Simulation summary

interstitial O in a stack of monoclinic HfO2(010) between TiN(001) electrodes, 2.1 Å from the electrode's outer plane at interface 2, 9.4×10¹³ per cm²
functional: LAK
remark: one site in one model; the defect moves or rebonds away from this site; includes another atom's leaving its site
defect-to-electrode electron transfer (Bader charge analysis): -0.04
Bader charge on O: -1.40 e

Mo on Al's site in a stack of amorphous Al2O3 between Mo(110) electrodes, 2.3 Å from the electrode's outer plane at interface 1, at a site bonded to 4 O, 8.9×10¹³ per cm²
functional: PBEsol
remark: one site in one model; the defect moves or rebonds away from this site; includes another atom's leaving its site
defect-to-electrode electron transfer (Bader charge analysis): 0.15
Bader charge on Mo: 1.52 e

substitutional Y at the Al site in an amorphous Al2O3 stack between TiN(001) electrodes with 5.2 extra O/nm², 3.6 Å from the electrode's outer plane at interface 1, in the amorphous Al2O3, at a site bonded to 1 N + 5 O, 8.6×10¹³ per cm²
functional: PBEsol
remark: one site in one model; the defect moves or rebonds away from this site
defect-to-electrode electron transfer (Bader charge analysis): -0.15
Bader charge on Y: 2.22 e

interstitial O in a stack of amorphous SiO2 sandwiched between Mo(110) electrodes, with an excess of 1.8 O per nm², 1.2 Å from the electrode's outer plane at interface 1, 8.9×10¹³ per cm²
functional: r²SCAN
remark: one site in one model
defect-to-electrode electron transfer (Bader charge analysis): -1.04
shortest bond length of the O atom, to Mo: 2.01 angstrom
Bader charge on O: -1.10 e

O interstitial in a stack of amorphous Al2O3 between two TaN(001) electrodes, 1.8 Å from the electrode's outer plane at interface 2, 8.0×10¹³ per cm²
functional: PBEsol
remark: one site in one model
defect-to-electrode electron transfer (Bader charge analysis): -0.49
Bader charge on O: -1.57 e

oxygen vacancy in TiN(001)/a-Ta2O5/TiN(001) stack with 5.2 extra O atoms per nm², 4.4 Å from the electrode's outer plane at interface 1, in the amorphous Ta2O5, at a site bonded to 2 Ta, 8.6×10¹³ per cm²
functional: HSE06
remark: one site in one model; includes another atom's leaving its site
defect-to-electrode electron transfer (Bader charge analysis): 0.83
nearest Ta-Ta distance spanning the vacancy: 5.82 angstrom

N substituting for O in a stack of orthorhombic Hf0.5Zr0.5O2 sandwiched between TiN(111) electrodes, 1.4 Å from the electrode's outer plane at interface 2, at a site bonded to 2 Hf + 3 Ti, 6.3×10¹³ per cm²
functional: PBEsol
remark: one site in one model
defect-to-electrode electron transfer (Bader charge analysis): -0.19
Bader charge on N: -1.75 e

Y incorporated in place of Hf in a stack of (010)-oriented monoclinic HfO2 between (110)-oriented molybdenum electrodes with 5.6 additional O per nm², 3.0 Å from the electrode's outer plane at interface 1, in the monoclinic HfO2, at a site bonded to 7 O, 9.4×10¹³ per cm²
functional: LAK
remark: one site in one model; includes another atom's leaving its site
defect-to-electrode electron transfer (Bader charge analysis): -0.49
Bader charge on Y: 2.20 e

H_O substitutional defect in the Ti3AlC(001)/m-HfO2(001)/Ti3AlC(001) heterostructure, 1.6 Å from the electrode's outer plane at interface 1, at a site bonded to 2 Hf + 1 Ti, 7.5×10¹³ per cm²
functional: r²SCAN
remark: one site in one model
defect-to-electrode electron transfer (Bader charge analysis): -0.13
shortest bond length of the H atom, to Ti: 1.81 angstrom
Bader charge on H: -0.78 e

oxygen vacancy in Ru(0001)/amorphous HfO2/Ru(0001) capacitor stack, 3.3 Å from the electrode's outer plane at interface 1, in the amorphous HfO2, at a site bonded to 3 Hf, 10.5×10¹³ per cm²
functional: LAK
remark: one site in one model
defect-to-electrode electron transfer (Bader charge analysis): 0.76

N substituting for O in a stack of amorphous SiO2 sandwiched between W(110) electrodes, with 1.8 nm⁻² of excess O, 1.3 Å from the electrode's outer plane at interface 1, at a site bonded to 1 Si + 2 W, 8.8×10¹³ per cm²
functional: PBEsol
remark: one site in one model
defect-to-electrode electron transfer (Bader charge analysis): -0.36
Bader charge on N: -1.74 e

O vacancy in an W(110)–a-HfO2–W(110) sandwich containing 6.2 surplus O atoms per nm², 1.4 Å from the electrode's outer plane at interface 2, at a site bonded to 1 Hf + 3 W, 8.8×10¹³ per cm²
functional: HSE06
remark: one site in one model
defect-to-electrode electron transfer (Bader charge analysis): 1.13